Calculated properties

* LaNb6Sn6 (P6/mmm): DFT (r2SCAN) permittivity at 633 nm (ε1) 2.5, permittivity at 633 nm (ε2) 19